Computed values

* S4VW in Amm2: HSE06+D3(BJ) (remark: doubtful) ΔHf -1.08 eV/atom
* AsGdNi in P6_3/mmc: DFT-r2SCAN ΔHf -1.14 eV/atom
* CuInPd in P2_1/m: MACE-MPA-0 (machine-learned potential) ΔHf -0.29 eV/atom
* Sn4SiGe3 in Cm: DFT-HSE06 ΔHf 0.07 eV/atom
* H3I3Se3TiZr2 in Cm: rVV10 ΔHf -0.99 eV/atom
* GeSe in I4/m: r²SCAN+rVV10 ΔHf -0.11 eV/atom; vs experimental value: GeSe (Pnma): formation enthalpy = -50.3 kJ/mol (298.15 K)
* SSe3Sr4 in R-3m: DFT-HSE06 ΔHf -2.28 eV/atom
* CoMn2Zn in P4mm: PET-OMat-S (machine-learned potential) ΔHf 0.03 eV/atom
* Ag3NbS4 in P-43m: DFT (LDA) (remark: doubtful: it includes the strain energy of another functional's geometry) ΔHf -0.48 eV/atom
* AuClI2K4 in P2/m: MACE-MPA-0+D3(BJ) (machine-learned potential) ΔHf -1.45 eV/atom
* Mo3Nb2W in P4/mmm: PET-OMAD-S (machine-learned potential) ΔHf -0.09 eV/atom
* AlNbO4 in P2_12_12: DFT (LDA) ΔHf -3.09 eV/atom
* Au3Ni3Pd2 in C222: PET-OMat-S (machine-learned potential) ΔHf 0.04 eV/atom
* δ-Al3Pd2 in P-3m1: optPBE-vdW ΔHf -0.76 eV/atom
* Hf2ZnN in R-3m: DFT-HSE06 ΔHf -0.99 eV/atom
* HfZrCS in P-6m2: PET-OMAD-S (machine-learned potential) ΔHf -1.48 eV/atom